Computed values

| Compound | Case | Functional | Ge-H distance (bond to the leaving group) [Å] | Magnitude of the imaginary frequency [cm-1] | Ge-O distance (forming bond) [Å] | Angle between the forming bond and the bond to the leaving group [degrees] |
|---|---|---|---|---|---|---|
| transition state in the aqueous cleavage of the Ge-H bond of Ge(GeH3)(SiH3)2-H (a cluster model of SiGe) by water | 3 further explicit waters, in pure water, direct path with no adduct; at this point: Ge-O forms, Ge-H breaks and H transfer | B3LYP-D4/C-PCM | 1.812 | 311 | 2.093 | 178 |